Computed values

## Ge₃₄Sb₅(001) [P1̄, triclinic]
r2SCAN+rVV10 results
workfunction: 4.72 eV

## NiPd3 [P4/nmm], (001) surface
r²SCAN results
workfunction: 5.09 eV

## ZrGa₂Al(221) [P4/mmm, tetragonal]
r²SCAN results
workfunction: 4.15 eV

## Ba₂RhZn(0001) [P6₃/mmc, hexagonal]
r2SCAN+rVV10 results
workfunction: 2.55 eV

## BaNi5Ga3 [P63/mmc], (0001) surface, no spin
r²SCAN results
workfunction: 1.79 eV

## In₃Te₂(011̄2) [R3̄m, rhombohedral]
RPBE results
workfunction: 4.14 eV

## WPt [P2/m], (001) surface
GGA-PBEsol results
workfunction: 4.78 eV

## Pd2Al [I4/mmm], (107) surface
r²SCAN results
workfunction: 4.60 eV

## Ni3CuZn4 [P4/mmm], (104) surface, no spin
r²SCAN results
workfunction: 4.84 eV

## Pd3IrTe4 [P-3m1], (01-12) surface
r²SCAN results
workfunction: 4.71 eV

## Zr5Pb3O [P63/mcm], (0001) surface
GGA-PBEsol results
workfunction: 3.42 eV

## α-RhBi₄(211)
r2SCAN+rVV10 results
workfunction: 3.93 eV

## LaPd₂Sb₂(102) [P4/nmm, tetragonal]
r²SCAN results
workfunction: 3.97 eV

## LaNiGa(010) [Pnma, orthorhombic], non-spin-polarized
r²SCAN results
workfunction: 3.22 eV

## Y₄Hf₆Ga₂N₅(203) [C2/m, monoclinic]
GGA-PBEsol results
workfunction: 3.23 eV

## EuAl₃(112̄4) [P6₃/mmc, hexagonal]
r²SCAN results
workfunction: 3.49 eV